Calculated properties

Compound, Space group, Method, Remark, PtPd3–PtFe3 mixing energy (Pm-3m endmembers as reference) [meV/atom]
Pt2FePd5, I4/mmm, TPSS, doubtful: it includes the strain energy of another functional's geometry, -46.04